Calculated properties

[DFT (r2SCAN)] amorphous In-Ga oxide (In:Ga = 1:5), Ga atom (neighbours O at 1.84, 1.86, 1.87 and 1.89 Å; nearest metal Ga at 3.08 Å; 4.4 Å from the defect) at an O vacancy (charge +1; the missing O was bonded to 1 In and 2 Ga; nearest metals Ga at 1.6 Å, Ga at 1.7 Å, In at 2.6 Å, Ga at 3.3 Å and In at 3.7 Å) (remark: not checked against measurements; a learned potential made the glass; this method's Ga and In couplings were 30 to 70% too small in two measured radicals; the isotropic part lacks core polarization; this form is never the stable one in HSE06): isotropic ⁶⁹Ga hyperfine coupling = 90.3 MHz, principal ⁶⁹Ga hyperfine value (smallest in size) = 86.6 MHz, principal ⁶⁹Ga hyperfine value (middle in size) = 87.2 MHz, principal ⁶⁹Ga hyperfine value (largest in size) = 97.1 MHz